* the reaction CHCHCHCCH* → CHCHCH* + CHC* on Hf/N-terminated HfN(100): rev-vdW-DF2 (remark: the program warned about an electronic state) stretched C–C distance of the dissociating bond in the transition state 2.18 Å, absolute value of the transition-state imaginary frequency, frozen slab 186 cm⁻¹, Bader charge on the adsorbate in the transition state (net) -2.25 e, zero-point vibrational energy correction to the forward reaction barrier -0.06 eV
* ring-opening reaction of cyclo[CCCCH(O)CH]* to adsorbed CCHCH(O)CC over Ru(10-15): rev-vdW-DF2 stretched C–C distance of the dissociating bond in the transition state 1.76 Å, absolute value of the transition-state imaginary frequency, frozen slab 369 cm⁻¹, Bader charge on the adsorbate in the transition state (net) -1.54 e, zero-point vibrational energy correction to the forward reaction barrier -0.03 eV
* the reaction CHCCCHC* → CHCC* + CHC* on Si-terminated C49-TiSi2(021) (axes a < c < b): rev-vdW-DF2 stretched C–C distance of the dissociating bond in the transition state 1.84 Å, absolute value of the transition-state imaginary frequency, frozen slab 338 cm⁻¹, Bader charge on the adsorbate in the transition state (net) -3.35 e, zero-point vibrational energy correction to the forward reaction barrier -0.08 eV
* reaction chain-C6* → CCCCC* + C* on Ni-terminated δ-Ni2Si(100) (axes b < a < c), chain-C6: a chain of bare carbon atoms: rev-vdW-DF2 (remark: the barrier may be too low, as DFT didn't follow the whole path) stretched C–C distance of the dissociating bond in the transition state 2.12 Å, absolute value of the transition-state imaginary frequency, frozen slab 179 cm⁻¹, Bader charge on the adsorbate in the transition state (net) -2.45 e, zero-point vibrational energy correction to the forward reaction barrier -0.05 eV